compound  space group  case  theory  remark  result
TaWS4  R3m, No. 160  Bi incorporated on the S sublattice (Bi_S) (site 4 of 4), 1 in 16  DFT-LDA  doubtful: it includes the strain energy of another functional's geometry  substitution energy E_sub 2.27 eV
LaZn2GaGe  Imm2, No. 44  -  r²SCAN+SOC  -  electronic density of states near the Fermi level (within about 0.2 eV) 0.261 states/eV per atom